First-principles data

| compound | system | functional | remark | vertical transition level relative to the a-In2O3 valence band maximum, q = -1 → -2 [eV] | ionic relaxation energy in charge state -2 after a vertical transition from charge state -1 [eV] | configuration coordinate displacement ΔQ for the -1/-2 transition [amu^½ Å] |
|---|---|---|---|---|---|---|
| interstitial O near the interface of amorphous HfO2 on amorphous In2O3 | 3.0 Å into the amorphous HfO2 from interface 2, bonded to 3 Hf + 1 O at charge 0, bonded to 3 Hf at charge -2 | hybrid DFT (HSE06) | one site in one model; a metastable level; this method missed its lab check; includes rebonding | 3.15 | 1.78 | 11.9 |